{"compound": "magnesium–molybdenum neutral-atom pair in isolation", "system": "lowest unrestricted SCF solution located", "method": "scalar-relativistic Hartree-Fock", "remark": "unlike r2SCAN's", "net number of unpaired electrons at 0.2 Å": 4, "net number of unpaired electrons at 1.5 Å": 6, "net number of unpaired electrons at 1.6 Å": 6, "net number of unpaired electrons at 1.8 Å": 6, "net number of unpaired electrons at 2 Å": 6}
{"compound": "hydrogen–titanium neutral-atom pair in isolation", "system": "lowest unrestricted SCF solution located", "method": "scalar-relativistic r2SCAN", "net number of unpaired electrons at 0.25 Å": 3, "net number of unpaired electrons at 0.3 Å": 3, "net number of unpaired electrons at 0.35 Å": 3, "net number of unpaired electrons at 0.4 Å": 3, "net number of unpaired electrons at 0.45 Å": 3, "net number of unpaired electrons at 0.5 Å": 3}
{"compound": "fluorine–potassium neutral-atom pair in isolation", "system": "lowest unrestricted SCF solution located", "method": "scalar-relativistic Hartree-Fock", "remark": "unlike r2SCAN's", "net number of unpaired electrons at 0.4 Å": 2, "net number of unpaired electrons at 0.7 Å": 2}
{"compound": "hydrogen–silicon neutral-atom pair in isolation", "system": "lowest unrestricted SCF solution located", "method": "scalar-relativistic r2SCAN", "net number of unpaired electrons at 1.2 Å": 1}
{"compound": "boron–tantalum neutral-atom pair in isolation", "system": "lowest unrestricted SCF solution located", "method": "scalar-relativistic r2SCAN", "net number of unpaired electrons at 1.5 Å": 2, "net number of unpaired electrons at 1.6 Å": 2, "net number of unpaired electrons at 1.8 Å": 4}
{"compound": "iodine–bismuth neutral-atom pair in isolation", "system": "lowest unrestricted SCF solution located", "method": "scalar-relativistic r2SCAN", "net number of unpaired electrons at 1 Å": 2, "net number of unpaired electrons at 1.1 Å": 2, "net number of unpaired electrons at 1.2 Å": 2, "net number of unpaired electrons at 1.3 Å": 2, "net number of unpaired electrons at 1.4 Å": 2, "net number of unpaired electrons at 1.5 Å": 2}
{"compound": "an isolated pair of neutral Ti and Tl atoms", "system": "lowest electronic state found, spin-unrestricted", "method": "scalar-relativistic ωB97M-V", "remark": "unlike r2SCAN's", "net number of unpaired electrons at 0.5 Å": 1, "net number of unpaired electrons at 1.2 Å": 3, "net number of unpaired electrons at 2.4 Å": 3}
{"compound": "an isolated pair of neutral Ag and Pb atoms", "system": "lowest electronic state found, spin-unrestricted", "method": "scalar-relativistic PBE0", "remark": "unlike r2SCAN's", "net number of unpaired electrons at 0.6 Å": 3}
{"compound": "cobalt–bromine neutral-atom pair in isolation", "system": "lowest unrestricted SCF solution located", "method": "scalar-relativistic CCSD(T)", "remark": "unlike r2SCAN's", "net number of unpaired electrons at 1 Å": 0.00}
{"compound": "chlorine–arsenic neutral-atom pair in isolation", "system": "lowest unrestricted SCF solution located", "method": "scalar-relativistic ωB97M-V", "remark": "unlike r2SCAN's", "net number of unpaired electrons at 0.3 Å": 0.00}
{"compound": "niobium–mercury neutral-atom pair in isolation", "system": "lowest unrestricted SCF solution located", "method": "scalar-relativistic ωB97M-V", "remark": "unlike r2SCAN's", "net number of unpaired electrons at 0.4 Å": 3, "net number of unpaired electrons at 0.9 Å": 3, "net number of unpaired electrons at 1 Å": 3}
{"compound": "an isolated pair of neutral F and Sb atoms", "system": "lowest electronic state found, spin-unrestricted", "method": "scalar-relativistic Hartree-Fock", "remark": "unlike r2SCAN's", "net number of unpaired electrons at 0.4 Å": 2, "net number of unpaired electrons at 0.45 Å": 2, "net number of unpaired electrons at 0.5 Å": 2}